Calculated properties

r2SCAN+rVV10 gives H-covered Si(100) at 5.1 H atoms/nm², starting from the clean p(2×2) buckled-dimer surface (surface unit cell of 1.18 nm²) (remark: from a provisional projection) an arithmetic mean of the H-Si ICOHP over added H atoms bonded to 1 Si of -6.10 eV and an average covalent bond order ICOBI between H and Si for newly added H bonded to 1 Si of 0.94.